According to r²SCAN+rVV10, a-SiMgOxNy (Si:Mg = 69:31, O:N = 75:25) (remark: a learned potential made the glass) has a harmonic heat capacity (100 K) of 0.249 J/(g K), a harmonic heat capacity (150 K) of 0.415 J/(g K), a harmonic heat capacity (200 K) of 0.556 J/(g K), a harmonic heat capacity (250 K) of 0.672 J/(g K), a harmonic heat capacity (300 K) of 0.767 J/(g K) and a harmonic heat capacity (400 K) of 0.907 J/(g K). According to r²SCAN+rVV10, amorphous Sb33Se36Te31 (remark: a learned potential made the glass) has a harmonic heat capacity (500 K) of 0.228 J/(g K) and a harmonic heat capacity (600 K) of 0.229 J/(g K). At the r²SCAN+rVV10 level, InZnGaSnOx glass (In:Zn:Ga:Sn = 66:16:11:7) (remark: a learned potential made the glass) shows a harmonic heat capacity (100 K) of 0.175 J/(g K), a harmonic heat capacity (150 K) of 0.253 J/(g K), a harmonic heat capacity (200 K) of 0.312 J/(g K), a harmonic heat capacity (250 K) of 0.355 J/(g K), a harmonic heat capacity (300 K) of 0.386 J/(g K) and a harmonic heat capacity (400 K) of 0.423 J/(g K). According to r²SCAN+rVV10, amorphous Si50K29B21 oxide (remark: a learned potential made the glass) has a harmonic heat capacity (500 K) of 0.959 J/(g K) and a harmonic heat capacity (600 K) of 1.02 J/(g K). At the r²SCAN+rVV10 level, amorphous Sn42In37Zn21 oxide (remark: a learned potential made the glass) shows a harmonic heat capacity (100 K) of 0.170 J/(g K), a harmonic heat capacity (150 K) of 0.248 J/(g K), a harmonic heat capacity (200 K) of 0.307 J/(g K), a harmonic heat capacity (250 K) of 0.351 J/(g K), a harmonic heat capacity (300 K) of 0.383 J/(g K) and a harmonic heat capacity (400 K) of 0.423 J/(g K). At the r²SCAN+rVV10 level, a-Hf₀.₅₄Si₀.₂₄Al₀.₁₁Mg₀.₁₁O₁.₈₃₅ (remark: a learned potential made the glass) shows a harmonic heat capacity (100 K) of 0.141 J/(g K), a harmonic heat capacity (150 K) of 0.215 J/(g K), a harmonic heat capacity (200 K) of 0.276 J/(g K), a harmonic heat capacity (250 K) of 0.323 J/(g K), a harmonic heat capacity (300 K) of 0.360 J/(g K) and a harmonic heat capacity (400 K) of 0.410 J/(g K). According to r²SCAN, amorphous Fe67B22C6Ta5 (remark: a learned potential made the glass) has a harmonic heat capacity (100 K) of 0.203 J/(g K), a harmonic heat capacity (150 K) of 0.296 J/(g K), a harmonic heat capacity (200 K) of 0.356 J/(g K), a harmonic heat capacity (250 K) of 0.394 J/(g K), a harmonic heat capacity (300 K) of 0.420 J/(g K) and a harmonic heat capacity (400 K) of 0.451 J/(g K). At the r²SCAN+rVV10 level, a-Si₀.₂₄C₀.₅₂N₀.₁₄O₀.₁ (density 2.413 g/cm³) (remark: a learned potential made the glass) shows a harmonic heat capacity (100 K) of 0.187 J/(g K), a harmonic heat capacity (150 K) of 0.346 J/(g K), a harmonic heat capacity (200 K) of 0.499 J/(g K), a harmonic heat capacity (250 K) of 0.636 J/(g K), a harmonic heat capacity (300 K) of 0.756 J/(g K) and a harmonic heat capacity (400 K) of 0.946 J/(g K).